Computed values

Task: estimate the r²SCAN result for tetragonal bismuth oxychloride.
Answer: electronic permittivity by r2SCAN 5.54

Task: estimate the RPBE result for LaIrSb (No. 62) (compare: mixture).
Answer: volume in RPBE 24.06 Å³ per atom and formation energy in RPBE -0.853 eV per atom